Simulation summary

| compound | system | functional | remark | result |
|---|---|---|---|---|
| a-InGaZnO₄ | In atom (bonded to 4 O; to 5 O without the defect; 2.46 Å from the defect) at an O vacancy (charge +2; the missing O was bonded to 2 In and 1 Ga; nearest metals Ga at 2.1 Å, In at 2.5 Å, In at 2.5 Å, Ga at 2.6 Å and Ga at 3.3 Å) | HSE06 on r2SCAN geometries | such values missed their lab check, which had only other elements; a learned potential made the glass | ¹¹⁵In quadrupolar coupling constant C_Q -185 MHz |
| a-In-Ga-O (cation ratio In:Ga = 3:1) | In atom (bonded to 6 O at 2.10 to 2.44 Å), sample 4, generated by quenching, no defect introduced | LAK on r2SCAN geometries | such values missed their lab check, which had only other elements; a learned potential made the glass | ¹¹⁵In quadrupolar coupling constant C_Q -121 MHz |
| amorphous In-Ga-Zn oxide (In:Ga:Zn = 2:1:1) | In atom (bonded to 6 O; 3.79 Å from the defect) at an O vacancy (charge 0; the missing O was bonded to 1 In and 2 Ga; nearest metals Ga at 1.6 Å, Ga at 1.6 Å, In at 2.1 Å, Zn at 3.2 Å and In at 3.2 Å) | HSE06 on r2SCAN geometries | such values missed their lab check, which had only other elements; a learned potential made the glass | ¹¹⁵In quadrupolar coupling constant C_Q -107 MHz |
| amorphous In-Ga-Zn oxide (In:Ga:Zn = 4:2:3) | In atom (with a share of the trapped electrons; neighbours O at 2.11, 2.13, 2.21 and 2.25 Å; nearest metal Zn at 2.74 Å; 2.8 Å from the defect) at interstitial H (charge -1; as a hydroxyl; nearest metals Zn at 2.3 Å, Ga at 2.5 Å, Zn at 2.6 Å, In at 2.8 Å and Zn at 2.9 Å) | HSE06 on r2SCAN geometries | such values missed their lab check, which had only other elements; a learned potential made the glass; it may ionize in a larger cell; metals trap two of the electrons, and in HSE06 such forms are almost never as stable as charge +1; includes a lasting rearrangement of the glass | ¹¹⁵In quadrupolar coupling constant C_Q -322 MHz; electric field gradient asymmetry parameter 0.47 |
| amorphous In-Ga-Zn oxide (In:Ga:Zn = 3:1:2) | In atom (with a share of the trapped electrons; neighbours O at 2.12, 2.14, 2.30 and 2.37 Å; nearest metal In at 2.87 Å; 1.69 Å from the defect) at an O vacancy holding one H (charge -1; as H on metal; the missing O was bonded to 2 In and 2 Zn; nearest metals In at 1.3 Å, In at 1.7 Å, In at 2.8 Å, Zn at 3.8 Å and Ga at 3.8 Å) | LAK on r2SCAN geometries | such values missed their lab check, which had only other elements; a learned potential made the glass; metals trap two of the electrons, and in HSE06 such forms are almost never as stable as charge +1 | ¹¹⁵In quadrupolar coupling constant C_Q 375 MHz; electric field gradient asymmetry parameter 0.52 |
| amorphous mixed oxide of indium, gallium and zinc in the atomic proportions 10:1:1 | In atom (bonded to 6 O; 2.80 Å from the defect) at an O vacancy holding one H (charge -1; as H on metal; the missing O was bonded to 4 In; nearest metals In at 1.7 Å, In at 1.9 Å, In at 2.2 Å, In at 3.1 Å and In at 3.7 Å) | DFT-r2SCAN | such values missed their lab check, which had only other elements; a learned potential made the glass; it may ionize in a larger cell; metals trap two of the electrons, and in HSE06 such forms are almost never as stable as charge +1 | ¹¹⁵In quadrupolar coupling constant C_Q 325 MHz; electric field gradient asymmetry parameter 0.50 |
| a-In-Zn-O (cation ratio In:Zn = 1:2) | In atom (bonded to 6 O; 3.75 Å from the defect) at an O vacancy holding one H (charge -1; as H on metal; the missing O was bonded to 4 In; nearest metals In at 1.9 Å, In at 2.2 Å, In at 2.3 Å, In at 2.7 Å and Zn at 2.9 Å) | HSE06 on r2SCAN geometries | such values missed their lab check, which had only other elements; a learned potential made the glass; it may ionize in a larger cell; metals trap two of the electrons, and in HSE06 such forms are almost never as stable as charge +1 | ¹¹⁵In quadrupolar coupling constant C_Q -93 MHz |
| amorphous In-Ga-Zn oxide (In:Ga:Zn = 4:1:1) | In atom (bonded to 5 O; 3.81 Å from the defect) at interstitial H (charge -1; as H on metal; nearest metals Zn at 1.7 Å, In at 2.1 Å, Ga at 2.2 Å, In at 3.2 Å and In at 3.7 Å) | LAK on r2SCAN geometries | such values missed their lab check, which had only other elements; a learned potential made the glass; usually not the lowest form at this charge; includes a lasting rearrangement of the glass | ¹¹⁵In quadrupolar coupling constant C_Q -387 MHz |
| amorphous mixed oxide of indium, gallium and zinc in the atomic proportions 2:2:1 | In atom (bonded to 5 O; 3.66 Å from the defect) at interstitial H (charge -1; as H on metal; nearest metals In at 1.9 Å, In at 1.9 Å, Zn at 3.0 Å, Ga at 3.3 Å and In at 3.4 Å) | HSE06 on r2SCAN geometries | such values missed their lab check, which had only other elements; a learned potential made the glass; usually not the lowest form at this charge | ¹¹⁵In quadrupolar coupling constant C_Q -233 MHz |
| amorphous mixed oxide of indium, gallium and zinc in the atomic proportions 1:2:1 | In atom (bonded to 6 O at 2.11 to 2.30 Å), sample 1, generated by quenching, no defect introduced | DFT-r2SCAN | such values missed their lab check, which had only other elements; a learned potential made the glass | ¹¹⁵In quadrupolar coupling constant C_Q -90 MHz; electric field gradient asymmetry parameter 0.76 |
| a-In-Ga-O (cation ratio In:Ga = 1:1) | In atom (neighbours O at 2.00, 2.05 and 2.14 Å; H at 1.71 Å; nearest metal In at 3.19 Å; 1.71 Å from the defect) at interstitial H (charge -1; as H on metal; nearest metals In at 1.7 Å, In at 2.0 Å, Ga at 3.2 Å, Ga at 3.5 Å and In at 3.5 Å) | LAK on r2SCAN geometries | such values missed their lab check, which had only other elements; a learned potential made the glass; usually not the lowest form at this charge; includes a lasting rearrangement of the glass | ¹¹⁵In quadrupolar coupling constant C_Q 399 MHz; electric field gradient asymmetry parameter 0.67 |
| a-In₂O₃ | In atom (bonded to 5 O; 3.90 Å from the defect) at interstitial H (charge +1; as a hydroxyl; nearest metals In at 2.6 Å, In at 2.6 Å, In at 2.6 Å, In at 3.1 Å and In at 3.5 Å) | LAK on r2SCAN geometries | such values missed their lab check, which had only other elements; a learned potential made the glass | ¹¹⁵In quadrupolar coupling constant C_Q 260 MHz |
| amorphous mixed oxide of indium, gallium and zinc in the atomic proportions 5:1:6 | In atom (bonded to 6 O; to 5 O without the defect; 2.95 Å from the defect) at interstitial H (charge -1; as a hydroxyl; nearest metals Zn at 2.3 Å, In at 2.6 Å, In at 2.8 Å, Zn at 2.9 Å and In at 2.9 Å) | DFT-r2SCAN | such values missed their lab check, which had only other elements; a learned potential made the glass; it may ionize in a larger cell; metals trap two of the electrons, and in HSE06 such forms are almost never as stable as charge +1 | ¹¹⁵In quadrupolar coupling constant C_Q -185 MHz; electric field gradient asymmetry parameter 0.71 |
| amorphous In-Ga-Zn oxide (In:Ga:Zn = 5:1:3) | In atom (bonded to 5 O at 2.11 to 2.22 Å), defect-free, quenched sample 1 | LAK on r2SCAN geometries | such values missed their lab check, which had only other elements; a learned potential made the glass | ¹¹⁵In quadrupolar coupling constant C_Q 179 MHz |
| amorphous In-Ga-Zn oxide (In:Ga:Zn = 1:3:6) | In atom (bonded to 6 O at 2.12 to 2.36 Å), defect-free, quenched sample 3 | HSE06 on r2SCAN geometries | such values missed their lab check, which had only other elements; a learned potential made the glass | ¹¹⁵In quadrupolar coupling constant C_Q -189 MHz |
| amorphous In-Ga-Zn oxide (In:Ga:Zn = 1:4:1) | In atom (bonded to 6 O; 2.67 Å from the defect) at interstitial H (charge +1; as a hydroxyl; nearest metals In at 2.5 Å, In at 2.7 Å, Ga at 3.0 Å, In at 3.2 Å and In at 3.3 Å) | DFT-r2SCAN | such values missed their lab check, which had only other elements; a learned potential made the glass | ¹¹⁵In quadrupolar coupling constant C_Q -159 MHz; electric field gradient asymmetry parameter 0.67 |